compound	symmetry	system	functional	result	lab value
Sr3Sc2O6	I4/mmm	-	vdW-DF3-opt1	lowest optical phonon frequency at Γ (imaginary shown as negative) 68.92 1/cm	-
PbTi4O9	C2	-	MACE-MPA-0 (machine-learned potential)	lowest optical phonon frequency at Γ (imaginary shown as negative) 15.83 1/cm	-
Zr2NiPb	P2_1/m	keeping the Zr2NiGe lattice	GGA-PBEsol	lowest optical phonon frequency at Γ (imaginary shown as negative) 61.25 1/cm	-
InGa2AlN2As2	Pm	-	PET-OMat-S (machine-learned potential)	lowest optical phonon frequency at Γ (imaginary shown as negative) 38.06 1/cm	-
Pt2Au3	R-3m	under biaxial strain of +1% in the (0001) plane	MACE-MPA-0 (machine-learned potential)	lowest optical phonon frequency at Γ (imaginary shown as negative) 32.28 1/cm	-
CdRh2Al	Fm-3m	-	HSE	lowest optical phonon frequency at Γ (imaginary shown as negative) 184.3 1/cm	-
InAl2PAs2	Immm	-	GGA-PBEsol	lowest optical phonon frequency at Γ (imaginary shown as negative) 82.05 1/cm	-
AlAs (aluminum arsenide)	P4_2/mnm	-	r²SCAN	lowest optical phonon frequency at Γ (imaginary shown as negative) 22.93 1/cm; κl,avg (300 K) 34.03 W/(m·K); κL (⊥ c, 300 K) 28.96 W/(m·K); κL along the c axis at 300 K 44.17 W/(m·K); mean phonon thermal conductivity κph at 300 K, excluding phonon-isotope scattering 34.03 W/(m·K)	AlAs (F-43m): thermal conductivity 0.91 W/(cm K), or 91 W/(m K), thermal conductivity 84 W/(m K) (bulk, approximate value); AlAs (zincblende, F-43m): thermal conductivity 0.91 W/(cm K) (300 K)
Ga4BNP4	R3m	-	r²SCAN	lowest optical phonon frequency at Γ (imaginary shown as negative) 65.31 1/cm	-
Ge2BiGaTe5	Cm	keeping the Ge2BiSbTe5 lattice	r²SCAN	lowest optical phonon frequency at Γ (imaginary shown as negative) -100.0 1/cm	-
ordered GaSBr0.5I0.5	Pmm2	-	rVV10	lowest optical phonon frequency at Γ (imaginary shown as negative) -85.44 1/cm	-
GaTaO4 (gallium tantalate)	Cmmm	-	GGA-PBEsol	lowest optical phonon frequency at Γ (imaginary shown as negative) 91.17 1/cm; mean high-frequency relative permittivity 5.150; n_avg (long-wavelength limit, mean over directions) 2.269	-
CsFeF6	R-3m	-	PBEsol+U	lowest optical phonon frequency at Γ (imaginary shown as negative) -53.68 1/cm	-
CaCuIn2	Cmcm	pressure: 0.5 GPa	GGA-PBEsol	lowest optical phonon frequency at Γ (imaginary shown as negative) 69.39 1/cm	-
In2AlN3	P-3m1	under biaxial strain of +0.8% in the (0001) plane	GGA-PBEsol	lowest optical phonon frequency at Γ (imaginary shown as negative) 112.0 1/cm; κl,avg (300 K) 6.566 W/(m·K); κL (⊥ c, 300 K) 6.235 W/(m·K); κL along the c axis at 300 K 7.227 W/(m·K); mean phonon thermal conductivity κph at 300 K, excluding phonon-isotope scattering 6.569 W/(m·K)	-
ordered Mg0.75Hg0.25S	Cmmm	-	SevenNet-l3i5 (machine-learned potential)	lowest optical phonon frequency at Γ (imaginary shown as negative) 56.82 1/cm	-
chalcopyrite copper indium sulfide	-	under biaxial strain of +1% in the (001) plane	SOGGA	lowest optical phonon frequency at Γ (imaginary shown as negative) 70.61 1/cm	-
RuNi2Cu	P-6m2	under biaxial strain of -0.5% in the (11-20) plane	r²SCAN	lowest optical phonon frequency at Γ (imaginary shown as negative) 98.29 1/cm	-
P2Se3 (diphosphorus triselenide)	P-3m1	-	rev-vdW-DF2	lowest optical phonon frequency at Γ (imaginary shown as negative) 31.90 1/cm	-
MoNb5N6	P-6m2	-	MACE-MPA-0 (machine-learned potential)	lowest optical phonon frequency at Γ (imaginary shown as negative) 56.21 1/cm	-
B5P2AsBi2	C2	at 20 GPa	r²SCAN	lowest optical phonon frequency at Γ (imaginary shown as negative) 130.0 1/cm; mean high-frequency relative permittivity 11.38; n_avg (long-wavelength limit, mean over directions) 3.374	-
CS14	R-3m	pressure: 3 GPa	vdW-DF-cx	lowest optical phonon frequency at Γ (imaginary shown as negative) 47.83 1/cm	-
Pb2CaMoO6	C2/m	-	N12	lowest optical phonon frequency at Γ (imaginary shown as negative) -38.12 1/cm	-
MgHg3S2Se2	R3m	-	r²SCAN	lowest optical phonon frequency at Γ (imaginary shown as negative) 18.30 1/cm	-